First-principles data

Compound, Space group, System, Method, Remark, Result
T2-MgAl₂C₂, P-3m1, "C on the Al site, Δμ at the growth limit of lowest defect ΔHf", r2SCAN with HSE06 band edges, -, defect formation energy of the +1 charge state for EF at the valence band edge 2.70 eV; defect formation energy of the 0 charge state for EF at the valence band edge 4.38 eV; defect formation energy of the -2 charge state for EF at the valence band edge 8.49 eV; defect formation energy of the -3 charge state for EF at the valence band edge 11.09 eV
CaZr2TeO8, Cmmm, "Zr vacancy, in the growth that favours it most", r2SCAN with HSE06 band edges, -, defect formation energy of the -4 charge state for EF at the valence band edge 14.42 eV
praseodymium oxybromide, P4/nmm, "Br on the O site, Δμ at the growth limit of lowest defect ΔHf", r2SCAN+rVV10 with HSE06 band edges, further charges may be stable, defect formation energy of the +1 charge state for EF at the valence band edge -1.46 eV; defect formation energy of the 0 charge state for EF at the valence band edge 3.34 eV
Y₄C₇, P2₁/c, "vacancy on the C sublattice, Wyckoff 4e, fractional coordinates (0.21, 0.12, 0.95), defect formation energy minimized over allowed chemical potentials", r2SCAN with HSE06 band edges, further charges may be stable, defect formation energy of the +3 charge state for EF at the valence band edge -1.47 eV; defect formation energy of the +2 charge state for EF at the valence band edge -1.16 eV